First-principles data

Within PBEsol, ZnCo3H (space group P3m1) (remark: the magnetic order is undecided) is found to have a max. atomic moment of 1.56 μB, a μ_0M_s of 1.02 T, an absolute value of the spin polarization at EF of 26 % and an E(lowest non-FM order) − E(FM) of 3 meV per magnetic atom. Within r²SCAN+U, C2/c clinoferrosilite (ferrous metasilicate) is found to have a max. atomic moment of 3.50 μB, a μ_0M_s of 0.00 T and an E(lowest non-FM order) − E(FM) of -2 meV per magnetic atom. Within r²SCAN+U, CrCs2O3 (space group C2/c) is found to have a cell volume per atom of 19 A^3/atom. KH3C2O6 (space group R-3) was studied in HSE06, where its calculated band-gap energy equals 7.1 eV. Within HSE06, Ba2AgSb (space group Fm-3m) is found to have a calculated band-gap energy of 0.5 eV. Within PBE, NaCoAsO4 (space group P21) is found to have a crystal density of 3.33 g/cm^3, an energy relative to the most stable decomposition products of 65 meV atom⁻¹ and an atomization energy per atom of 4.36 eV atom⁻¹. Os3Sr2B5 (space group C2) was studied in r2SCAN, where its formation enthalpy equals -0.1 eV atom⁻¹. Within an independent-particle absorption spectrum (PBE, shifted to HSE06's gap), monoclinic thulium(III) oxide (gap: HSE06, wavelength: 589, thickness: 500) is found to have a Vd of 50.6. Within r²SCAN+rVV10, ordered CuTe0.5S1.5 (space group Cm) is found to have a formation enthalpy of -0.2 eV atom⁻¹. W3Te2SeS3 (space group Cm) was studied in HSE06, where its calculated minimum direct band gap equals 1.44 eV. FeMnY2O6 (space group P21/c) was studied in r2SCAN, where its spin polarisation of the current along its most favourable direction equals 0.0 %, its max. AM spin splitting equals 0.00 eV, its avg. altermagnetic splitting ΔE_avg equals 0.000 eV and its stabilization energy of the best altermagnetic state over the best non-altermagnetic state equals -6.6 meV per magnetic atom. Mn2CoAsN (space group I4/mcm) was studied in r2SCAN, where its crystal density equals 6.83 g/cm^3, its energy relative to the most stable decomposition products equals 165 meV atom⁻¹, its atomization energy per atom equals 4.04 eV atom⁻¹ and its total DOS at the Fermi energy equals 0.34 per eV per atom. Within r²SCAN+rVV10, Cr2CClF (space group P3m1) is found to have a calculated band-gap energy of 1.5 eV. Within DD-r²SCANH, antifluorite dipotassium oxide is found to have a calculated band-gap energy of 4.7 eV. Si4N2H7Br7 (space group P1) (treated as non-magnetic) was studied in r²SCAN+D4, where its calculated minimum direct band gap equals 3.70 eV. Within r2SCAN, V4KC2O2 (space group P-3m1) is found to have a formation enthalpy of -1.3 eV atom⁻¹. RuK2S2 (space group Immm) was studied in r²SCAN+rVV10, where its net magnetization equals 0.0 μB/atom. Within r²SCAN+U, Fe2OF3 (space group P21) is found to have a formation enthalpy of -2.3 eV atom⁻¹. PtIrNiFe2 (space group P2/m) was studied in r2SCAN, where its max. atomic moment equals 3.33 μB, its μ_0M_s equals 0.00 T, its absolute value of the spin polarization at EF equals 0.0 % and its E(lowest non-FM order) − E(FM) equals -36 meV per magnetic atom. MnBa2Rb5Si2 (space group Amm2) was studied in r2SCAN, where its max. atomic moment equals 3.93 μB, its μ_0M_s equals 0.00 T, its absolute value of the spin polarization at EF equals 2 % and its E(lowest non-FM order) − E(FM) equals -151 meV per magnetic atom. Within r²SCANh, RhSbO4 (space group I41md) is found to have a cell volume per atom of 11 A^3/atom. Within PBE, Sc4In3Ga (space group I4/mmm) is found to have a net magnetization of 0.0 μB/atom. Within r²SCAN+U, MgNiO5S (space group C2/c) is found to have a crystal density of 3.68 g/cm^3. Within r2SCAN, Eu2OI2 (space group Ibam) is found to have a cell volume per atom of 31 A^3/atom.